Calculations on a slab cut parallel to the (110) plane of indium antimonide (InSb) (thickness of about 11 Å, with substitution of the outermost Sb by P) with PBE yield an ionization potential of 4.71 eV.

Calculations on a freestanding sheet of monoclinic Bi₂InSbS₆ (space group Cm) (layer number N = 1) with HSE06@PBE (remark: doubtful) yield an ionization potential of 6.84 eV.